- hexagonal neodymium nickel chloride Nd$_{2}$Ni$_{2}$Cl in P6$_{3}$/mmc, #194: DFT-r2SCAN (remark: 4f moments left out; the magnetic order is undecided) maximum local magnetic moment 0.32 μB, saturation magnetisation μ_0M_s 0.00 T, absolute value of the spin polarization at E$_{F}$ 0.00 %, E(lowest non-FM order) − E(FM) 0.0 meV per magnetic atom
- tetragonal ordered Zr$_{0.5}$Ti$_{0.5}$N in P4/mmm, #123, (110) surface plane: DFT-r2SCAN work function 2.25 eV
- cubic aluminum chromium sulfide AlCr$_{4}$S$_{8}$ in F-43m, #216: DFT-r2SCAN net magnetization 0.85 μ_B/atom
- trigonal GeIO$_{6}$Rb in P312, #149: r²SCAN+rVV10 net magnetization 0.00 μ_B/atom